Calculated properties

Within r2SCAN+rVV10, a free-standing (-101) film of 8 cation layers cut from monoclinic (P21/c) HfO2 (with 1 NH3 taken up on each face per 35 Å² cell) (remark: not checked against measurements; sensitive to the arrangement of H) is found to have an effective coordination number in cation layer 1 (counted from the face with the higher vacuum level) of 5.8, an effective coordination number in cation layer 2 (counted from the face with the higher vacuum level) of 6.7, an effective coordination number in cation layer 3 (counted from the face with the higher vacuum level) of 6.7, an effective coordination number in cation layer 4 (counted from the face with the higher vacuum level) of 6.8, an effective coordination number in cation layer 5 (counted from the face with the higher vacuum level) of 6.8 and an effective coordination number in cation layer 6 (counted from the face with the higher vacuum level) of 6.7.